Compound & Space group & Case & Functional & Result \\
\hline
ZrPt2P2 & P-3m1 & (0001) surface & learned potential, on a structure that it relaxed and DFT didn't & adsorption energy of H by a learned potential, which relaxed the structure 0.11 eV; adsorption energy of OH by a learned potential, which relaxed the structure 0.87 eV; adsorption energy of H less that of OH by a learned potential, which relaxed the structure -0.76 eV \\
intermetallic Co$_2$FeGa (1 1 0) & Fm$\bar{3}$m & - & learned potential, on a structure that it relaxed and DFT didn't & adsorption energy of H by a learned potential, which relaxed the structure -0.74 eV; adsorption energy of CH3 by a learned potential, which relaxed the structure 0.20 eV; adsorption energy of H less that of CH3 by a learned potential, which relaxed the structure -0.95 eV \\
zirconium iron germanide (ZrFe$_2$Ge$_2$) & I4/mmm & (0 0 1)-oriented surface & learned potential, on a structure that it relaxed and DFT didn't & adsorption energy of H by a learned potential, which relaxed the structure -0.36 eV; adsorption energy of N by a learned potential, which relaxed the structure -0.44 eV; adsorption energy of H less that of N by a learned potential, which relaxed the structure 0.08 eV \\
Co2GaAl & Fm-3m & (210) surface & learned potential, on a structure that it relaxed and DFT didn't & adsorption energy of H by a learned potential, which relaxed the structure -0.68 eV; adsorption energy of CH3 by a learned potential, which relaxed the structure -0.01 eV; adsorption energy of H less that of CH3 by a learned potential, which relaxed the structure -0.67 eV \\
Mg2Hf2Pd & I4/mmm & (001) surface & PET-MAD, on a structure that it relaxed and DFT didn't & adsorption energy of H by a learned potential, which relaxed the structure -0.39 eV; adsorption energy of CO by a learned potential, which relaxed the structure -1.87 eV; adsorption energy of H less that of CO by a learned potential, which relaxed the structure 1.48 eV \\
MnIrSn & F-43m & (110) surface & learned potential, on a structure that it relaxed and DFT didn't & adsorption energy of H by a learned potential, which relaxed the structure -0.56 eV; adsorption energy of OH by a learned potential, which relaxed the structure -0.71 eV; adsorption energy of H less that of OH by a learned potential, which relaxed the structure 0.14 eV \\
intermetallic MgRhSn (1 0 1) & Pnma & - & PET-MAD, on a structure that it relaxed and DFT didn't & adsorption energy of H by a learned potential, which relaxed the structure -0.80 eV; adsorption energy of CO by a learned potential, which relaxed the structure -1.99 eV; adsorption energy of H less that of CO by a learned potential, which relaxed the structure 1.19 eV \\
intermetallic VCoNi$_2$ (1 1 2) & I4/mmm & - & learned potential, on a structure that it relaxed and DFT didn't & adsorption energy of H by a learned potential, which relaxed the structure -0.70 eV; adsorption energy of N by a learned potential, which relaxed the structure -0.63 eV; adsorption energy of H less that of N by a learned potential, which relaxed the structure -0.06 eV \\